First-principles data

* Ni<sub>4</sub>La<sub>2</sub>As<sub>3</sub>P (P-4m2, #115): DFT (r2SCAN) average Bader volume of La 20.0 Å3, average Bader volume of Ni 12.9 Å3, average Bader volume of As 19.2 Å3, average Bader volume of P 17.2 Å3
* CsPbBiI6 (P312): r2SCAN+rVV10 heat of formation -0.84 eV/atom
* C<sub>2</sub>H<sub>30</sub>MgO<sub>18</sub>S<sub>2</sub> (R-3, #148): r2SCAN + SOC spin-orbit-induced spin splitting in the valence band 0.00 meV, k-linear spin-splitting coefficient of the valence band 0.00 eV Å, conduction-band spin splitting Δ<sub>c</sub> 0.00 meV, SOC-induced spin-splitting parameter α (conduction band) 0.00 eV Å
* Al<sub>12</sub>Y<sub>17</sub> (I-43m, #217): DFT (r2SCAN) real relative permittivity (n² − k²) at 633 nm -3.6, imaginary part of the dielectric function at 633 nm 22
* Mo<sub>2</sub>NCl<sub>7</sub> (P-1, #2): hybrid DFT (HSE06) computed smallest direct band-gap energy E<sub>g</sub>,dir 1.45 eV
* Ti<sub>7</sub>AlN<sub>8</sub> (Fm-3m, #225): DFT (r2SCAN) ε″ (interband, 0.5 eV) 109, ε″ (interband, 0.75 eV) 28, ε″ (interband, 1 eV) 9.3, ε″ (interband, 1.25 eV) 5.7, ε″ (interband, 1.5 eV) 4.8, ε″ (interband, 2 eV) 2.6
* La3YAg4 (P4/mmm): DFT (r2SCAN) average Bader volume of La 25.0 Å3, average Bader volume of Y 17.3 Å3, average Bader volume of Ag 30.4 Å3
* ZrScS<sub>3</sub> (P-6c2, #188): DFT (r2SCAN) ε″ (interband, 3 eV) 4.8, ε″ (interband, 5 eV) 6.5
* C<sub>13</sub>H<sub>13</sub>ClN<sub>2</sub>O<sub>2</sub> (P2<sub>1</sub>, #4): r2SCAN+rVV10 d<sub>NN</sub>(H–N) 1.02 Å, d<sub>NN</sub>(C–H) 1.08 Å, d<sub>NN</sub>(C–O) 1.26 Å, d<sub>NN</sub>(C–N) 1.33 Å, first-neighbor distance r(C–C) 1.36 Å, d<sub>NN</sub>(C–Cl) 1.74 Å
* AgIn3Sn2Se8 (R3m): r2SCAN+rVV10 mean atoms-in-molecules (AIM) charge on Ag 0.35 e, mean atoms-in-molecules (AIM) charge on In 1.24 e, mean atoms-in-molecules (AIM) charge on Sn 1.12 e, mean atoms-in-molecules (AIM) charge on Se -0.79 e
* C4H5CoN9 (P21/c): r2SCAN+rVV10 average Bader volume of Co 9.2 Å3, average Bader volume of C 9.0 Å3, average Bader volume of N 13.6 Å3, average Bader volume of H 4.6 Å3
* Na3LiCuTeO6 (C2): r2SCAN+U Li-site V<sub>zz</sub> 0.166 ×10²¹ V/m², EFG asymmetry (Li) 0.13, magnitude of e²qQ/h at the Li site 0.160 MHz, highest NQR transition frequency for Li 0.080 MHz, Cu-site V<sub>zz</sub> -19.7 ×10²¹ V/m², EFG asymmetry (Cu) 0.12
* PaKRbCl<sub>6</sub> (P-31c, #163): r2SCAN+rVV10 heat of formation -2.32 eV/atom
* BaHoCo4O7 (Cmc21): r2SCAN+U mean atomic volume 13.6 Å^3/atom
* SnGaS<sub>3</sub> (P2<sub>1</sub>, #4): r2SCAN+rVV10 Fermi-level density of states g(E<sub>F</sub>) in the presence of SOC 0.20 per eV per atom
* Ag<sub>4</sub>Se<sub>2</sub>S (C2/m, #12): DFT (r2SCAN) interband ε<sub>2</sub> averaged over 800–2500 nm 6.0
* Ba<sub>8</sub>SbP<sub>3</sub>Br<sub>4</sub> (R-3m, #166): r2SCAN+rVV10 energy above the ground-state hull 20 meV/atom, cohesive energy E<sub>c</sub> 4.15 eV/atom, density ρ 4.45 g/cm3, formation energy per atom including spin-orbit coupling -1.824 eV/atom
* RhCoCuF<sub>6</sub> (Pc, #7): r2SCAN+U mean atoms-in-molecules (AIM) charge on Cu 1.21 e, mean atoms-in-molecules (AIM) charge on Co 1.56 e, mean atoms-in-molecules (AIM) charge on Rh 1.45 e, mean atoms-in-molecules (AIM) charge on F -0.71 e
* AgNa<sub>2</sub>RbBr<sub>4</sub> (Cmcm, #63): r2SCAN+rVV10 electron m* (∥ a) 0.34 m_0, electron effective mass along the c axis 0.40 m_0, effective mass of electrons along the crystallographic b axis 0.41 m_0
* CaLaPTe (R3m): r2SCAN+rVV10 energy above the ground-state hull 57 meV/atom, cohesive energy E<sub>c</sub> 4.94 eV/atom, density ρ 4.71 g/cm3, formation energy per atom including spin-orbit coupling -1.813 eV/atom
* GaLa<sub>3</sub>Si<sub>2</sub> (Pnma, #62): DFT (r2SCAN) mean atoms-in-molecules (AIM) charge on La 1.23 e, mean atoms-in-molecules (AIM) charge on Ga -0.69 e, mean atoms-in-molecules (AIM) charge on Si -1.50 e
* CdPbK<sub>2</sub>Cl<sub>6</sub> (P4mm, #99): r2SCAN+rVV10 d<sub>NN</sub>(Cd–Cl) 2.51 Å, d<sub>NN</sub>(Pb–Cl) 2.79 Å, d<sub>NN</sub>(K–Cl) 3.27 Å
* PuCaCsBr<sub>6</sub> (P-31c, #163): r2SCAN+rVV10 d<sub>NN</sub>(Pu–Br) 2.88 Å, d<sub>NN</sub>(Ca–Br) 2.89 Å, d<sub>NN</sub>(Cs–Br) 3.55 Å
* ZrHf<sub>5</sub>N<sub>6</sub> (C2/m, #12): DFT (r2SCAN) abs. cross section per particle volume (small sphere in water, 400–700 nm) 67 μm²/μm³, abs. cross section per particle volume (small sphere in water, 700–1350 nm) 0.55 μm²/μm³
* InHg<sub>2</sub>RbF<sub>8</sub> (P-1, #2): DFT (r2SCAN) occupation n_5p per In atom 0.5, indium 5p band centre (filled states only, valence band top at zero) -3.15 eV, occupation n_2p per F atom 5.7, fluorine 2p band centre (filled states only, valence band top at zero) -2.23 eV
* GaAu<sub>3</sub>Ca<sub>2</sub> (Cm, #8): DFT (r2SCAN) heat of formation -0.77 eV/atom
* InHg<sub>2</sub>Cl (Cmcm, #63): r2SCAN+rVV10 (remark: elastically unstable) elastic stiffness C44 0.9 GPa, elastic stiffness C55 17.3 GPa, elastic stiffness C66 -2.9 GPa
* AmGaBa<sub>2</sub>Se<sub>5</sub> (P-1, #2): r2SCAN+rVV10 mean atomic volume 29.5 Å^3/atom
* Ir<sub>2</sub>Ta<sub>5</sub>Ti (P-4m2, #115): DFT (r2SCAN) real relative permittivity (n² − k²) at 633 nm 5.3, imaginary part of the dielectric function at 633 nm 39
* K<sub>2</sub>Ru(SO<sub>4</sub>)<sub>2</sub>·6H<sub>2</sub>O (P2<sub>1</sub>/c, #14): DFT (r2SCAN) Pugh's ratio B/G 2.61, speed of longitudinal sound waves 4.23 km s⁻¹, sound velocity v<sub>T</sub> (shear mode) 2.13 km s⁻¹, average elastic wave velocity v<sub>m</sub> 2.39 km s⁻¹, Debye temperature 326 K, glass limit of κ<sub>lat</sub> 0.99 W/(m K)
* InCu<sub>2</sub>Ca (Pmma, #51): DFT (r2SCAN) computed E<sub>gap</sub> 0.00 eV
* Ac2RuO5 (I4/m): DFT (r2SCAN) d<sub>NN</sub>(Ru–O) 1.92 Å, d<sub>NN</sub>(Ac–O) 2.49 Å